Simulation summary

cyclic CH2CH2CH2CH2CH2CH2 adsorbed on Al-terminated RuAl(100) by detailed balance with unit sticking on rev-vdW-DF2 (remark: this method missed its lab check on binding energies) => log10(k_d/s⁻¹) for desorption at 200 °C 10.8, log10(k_d/s⁻¹) for desorption at 300 °C 11.5, log10(k_d/s⁻¹) for desorption at 400 °C 11.9
CH2 adsorbed on Si-terminated TiSi(210) (axes b < c < a) by rev-vdW-DF2 => minimum adsorbate–surface C–Si distance 1.89 Å, minimum adsorbate–surface C–Ti distance 2.18 Å, max. C-H bond length (adsorbate) 1.12 Å
gas-phase dissociative ionization e⁻ + GeMe2I → GeMe2⁺ + I + 2 e⁻ by CCSD(T)//ωB97X-D3(BJ) (remark: not checked against measurements) => thermochemical threshold at 0 K 9.79 eV
second transition state in the aqueous cleavage of the Si-N bond of Si(NHSiH3)2(OH)-NHSiH3 (a cluster model of silicon nitride) by NH2OH (by its O), 3 further explicit waters, etchant at 1 mol/L, associative path; at this point: H transfer by ωB97M-V/SMD//B3LYP-D4 => Wiberg bond index (WBI) for the Si-N bond to the departing group 0.79, IAO atomic charge at the Si centre 1.72 e, IAO partial charge of the leaving nitrogen atom -1.16 e
beta-Si3N4 [P63/m], Sb on N's site, charge -1, spin 1/2, on the N site with 3 Si at a mean 1.74 Å, about Cs symmetry, nucleus: N with 3 Si at 1.68 to 1.83 Å, 1.83 Å from the atom with the most spin, mean of 2 alike by r²SCAN on HSE06 geometries (remark: this charge is never the stable one; in a test radical the isotropic part was over 25% off the all-electron value) => isotropic part of the nitrogen-14 hyperfine tensor 61.6 MHz, axial part b of the ¹⁴N hyperfine interaction (A∥ = a_iso + 2b) 3.81 MHz
GaN, substitutional Pd impurity at the Ga site, total magnetic moment 3 μB for q = 0 and 2 μB for q = -1 by r²SCAN (remark: such energies were too low in their lab check) => vertical PL energy, conduction band electron captured by the defect at q = 0 0.26 eV, Franck-Condon photoionization energy for electron release from charge -1 1.14 eV, vertical photoluminescence energy for hole capture at charge -1 1.23 eV, vertical photoionisation energy for hole release from charge state 0 2.10 eV
clean AlN(10-10) slab, O atom (bonded to Mo) of intact adsorbed MoO2Cl2, surface coverage 1.08 nm⁻² by r²SCAN on r²SCAN+rVV10 geometries (remark: partly dissociated, with a bond stretched by over 18%; at best metastable, as a reacted form is lower) => initial-state Bader charge of O (no core hole) -0.73 e
dissociative ionization of gaseous Zn(NCO) to Zn + NCO⁺ + 2 e⁻ by electron impact by B2GP-PLYP-D3(BJ)//ωB97X-D3(BJ) (remark: not checked against measurements) => thermochemical threshold at 0 K 13.78 eV
TiH(NH)F(ads) → Ti(NH)F(ads) + H(ads) on TiN(100) with mixed N/Ti termination by rev-vdW-DF2 (remark: this method puts whole depositions too far uphill) => ΔE_rxn (species adsorbed separately) 1.04 eV
OH-terminated m-HfO2(-111) (terminal OH: 2.3 nm⁻², bridging OH: 2.3 nm⁻²), C atom (bonded to H and 2 C) of intact adsorbed hexafluoroacetylacetone (enol), surface coverage 0.76 nm⁻² by PBEsol ΔSCF on r²SCAN+rVV10 geometries (remark: its lab check passed, but had no case like this; at best metastable, as a reacted form is lower; a bond of the surface opens) => C 1s BE (vs. E_vac of the adsorbate-free surface, one-point calibration to experiment) 289.68 eV
Ga in place of one Si atom 1.4 Å below the Si-terminated MnP-type RhSi(011) surface, axes b < a < c by r²SCAN+rVV10 on rescaled rev-vdW-DF2 geometries (remark: the same calculation in rev-vdW-DF2 missed its lab check on pure metals) => substitutional impurity formation energy (μ_Ga set by gaseous GaH3 minus 3/2 H2, μ_Si by bulk solid Si) -0.76 eV, segregation energy relative to the equivalent site 4.2 Å below the surface (negative if this site is favored) 0.09 eV
TaPt3 [#11], relaxed using the r2SCAN functional, a the shortest axis and c the longest by r²SCAN + Boltzmann transport with a constant mean free path (remark: this method missed its lab check; a component's sign depends on the scattering that is assumed; so anisotropic that a polycrystal's value can lie far from the mean) => ordinary ⟨R_H⟩ (295 K, B → 0, orientation average) -5.08 ×10⁻¹⁰ m³/C
SiH3SiH2* → SiH3* + SiH2* reaction on silicon-terminated IrSi(011) (axes b < a < c) by RPBE//rev-vdW-DF2 (remark: an adsorbate has partly split; further bonds break past the saddle) => activation energy from the adsorbed reactant 0.64 eV
vapor-phase conversion of BCl3 and SiH4 into BHCl2 and SiH3Cl by exchange of ligands by ωB97M-V//ωB97X-D3(BJ) (remark: not checked against measurements) => enthalpy of activation at 298 K (singlet pathway, from separated reactants) 96.8 kJ mol⁻¹
HfN [#225], Ni interstitial by RPBE on r²SCAN geometries (remark: not checked against measurements; it pushes an atom of N off its site) => solution energy of Ni relative to bulk Ni 5.84 eV
regular In–O bond near the a-SiO2/a-InGaZnO4 interface (model 2), 0.2 Å into the amorphous SiO2 from interface 2, total charge 0, reaction: In-O + H2O → In-OH + H-O by r²SCAN+rVV10 (remark: one path at one site in one model; the bonds that change differ from those named; the reactants have a lower arrangement; not checked against measurements) => activation energy of the forward reaction 0.72 eV, ΔE = E_final − E_initial 0.16 eV
rutile TiO2 with 2 Al_Ti and 1 V_O per 16-f.u. cell, most stable candidate in the search, +1% biaxially strained (110) layer with Cm symmetry, rutile prototype axes with b ≥ a by PBEsol (remark: not checked against measurements; the rutile cell can't hold a distortion that may lower it; for one orientation of the dopants) => lattice parameter along the a axis 4.590 Å, b-axis length 4.590 Å, lattice parameter c 2.962 Å, V per formula unit 31.21 Å3, largest deviation of α, β or γ from 90° 0.2 degrees
electron-impact ion-pair formation from gas-phase WO2I giving WOI⁺ and O⁻ by ωB97M-V//ωB97X-D3(BJ) (remark: not checked against measurements) => thermochemical threshold at 0 K 13.74 eV
an interstitial O2 molecule in amorphous In-Zn oxide (In:Zn = 1:1), at a site beside a void where it rests at charge 0 as a triplet O2 molecule, with O bonded to In at 2.60 Å, and O bonded to Zn at 2.29 Å, Zn at 2.40 Å, Fermi level at the conduction band minimum, against O2 gas by DD-PBE0 (remark: a learned potential made the glass; not checked against measurements, and a related check on crystals missed; without dispersion; one site in one model; includes a lasting rearrangement of the glass) => energy of formation for charge state -1 0.75 eV
gaseous SbBr2(NH2)⁺, doublet, cation of: amidodibromoantimony by ωB97X-D3(BJ) => zero-point energy 0.739 eV, ω_min (harmonic) 76 cm^-1, highest harmonic frequency ω_max 3614 cm^-1
magnesium-doped HfO2 in the polar Pca2_1 phase, Mg on 3.12% of cation sites with compensating V_O on 1.56% of O sites, (001) film, ε_xx = ε_yy = 0%, single SQS cell (Hf31MgO63) by LDA (remark: not checked against measurements) => cell parameter a 5.174 Å, b-axis lattice constant 4.975 Å, lattice constant c 5.008 Å
amorphous In-Ga-Zn oxide (In:Ga:Zn = 2:1:3), In atom (bonded to 5 O; 3.07 Å from the defect) at interstitial H (charge -1; as a hydroxyl; nearest metals In at 2.5 Å, Zn at 2.7 Å, In at 2.8 Å, In at 2.8 Å and In at 3.1 Å) by r²SCAN (remark: not checked against measurements; a learned potential made the glass; it may ionize in a larger cell; metals trap two of the electrons, and in HSE06 such forms are almost never as stable as charge +1; includes a lasting rearrangement of the glass; without the cell's charged background, about 0.2 eV higher per unit of positive charge; with the core hole its sign may differ) => initial-state ΔBE(In 1s) vs. the In mean in the defect-free film 0.19 eV, ΔE_B(In 1s, initial state) with respect to the same site in the defect-free cell -0.11 eV
OH-terminated amorphous SiO2 (4.1 OH nm⁻²), reaction [C6H4N3]* + HfCl4 → Cl* + [C6H4N3]HfCl3 at a full inhibitor layer of benzotriazole (bound by benzotriazole + OH* → C6H4N3* + H2O; 2.1 per nm²), less one molecule per cell,, 1.45 nm² surface unit cell by r²SCAN+rVV10 (remark: not checked against measurements; an unconfirmed saddle; one patch of a glass that a learned potential made; the reference layer relaxed to a lower form; the slab has a lower form) => transition-state energy relative to the separated reactants 0.24 eV, activation energy from the adsorbed state 1.69 eV
TiCl4 adsorption complex on OH-covered amorphous Ta2O5, with 4.7 OH groups/nm², molecular adsorption, coverage 0.79 nm⁻² by r²SCAN+rVV10 (remark: distant slab atoms move, so it may depend on the cell's size; one small patch, and a learned potential made the glass; the surface is metastable, as it has a lower form) => adsorbate charge state from Bader charge analysis (net charge, electron gain negative) -0.13 e, ΔE_vac on adsorption 1.27 eV